{"compound": "LiBa2AlS4", "space_group": "P2_1/m, no. 11", "system": "Br incorporated on the S sublattice (site 1 of 3), 1 in every 16 substituted", "method": "DFT-HSE06", "remark": "doubtful: it includes the strain energy of another functional's geometry", "substitution energy [eV]": 1.54}
{"compound": "TaPt6Al", "space_group": "P4/mmm, no. 123", "system": "neutral Al antisite on the Pt site (next to 8 Pt and 4 Ta), 32-atom supercell", "method": "DFT-r2SCAN", "density of states within about 0.4 eV of the Fermi level [states/eV per atom]": 0.439}
{"compound": "CaScTaIr2", "space_group": "I-4m2, no. 119", "system": "(1 0 0) facet, 4.3 Å thin film", "method": "HSE12s", "work function [eV]": 3.30}
{"compound": "Cu2ZrSSeTe", "space_group": "P-1, no. 2", "method": "DFT-HSE06", "computed widest gap near the Fermi level [eV]": 0.808, "computed gap between filled and empty levels [eV]": 0.808}
{"compound": "Rh8Al", "space_group": "I4/mmm, no. 139", "method": "HSEsol", "density of states within about 0.4 eV of the Fermi level [states/eV per atom]": 1.036}
{"compound": "Ta4AlSi", "space_group": "P4/mcc, no. 124", "system": "W incorporated on the Ta sublattice, 1 in every 16 substituted", "method": "DFT-HSE06", "density of states within about 0.4 eV of the Fermi level [states/eV per atom]": 0.446}
{"compound": "15R-SiC", "space_group": "R3m", "system": "Pb substituting for Si (site 5 of 5), 1 in 35", "experimental value": "undoped SiC (15R, R3m): band gap 3.02 eV", "method": "DD-RSH-CAM", "computed widest gap near the Fermi level [eV]": 3.194, "computed gap between filled and empty levels [eV]": 3.194}
{"compound": "Fe2Co3", "system": "(0001)-cut slab, thickness ≈ 8 Å, indexed as {111} in the underlying cubic cell", "method": "N12", "work function [eV]": 4.04}